DFT results

Within linear response in PBEsol, with spin-orbit coupling, Ac₃ThBi₄ in Pm3̄m, #221 is found to have an electron-phonon coupling constant λ including spin-orbit coupling of 0.23.

Hf₄TaMo₇ in R3̄m, #166 was studied in linear response in PBEsol, with spin-orbit coupling, where its electron-phonon coupling constant λ including spin-orbit coupling equals 0.27.

KBi₃ in Pm3̄m, #221 was studied in linear response in PBEsol, with spin-orbit coupling, where its electron-phonon coupling constant λ including spin-orbit coupling equals 2.30.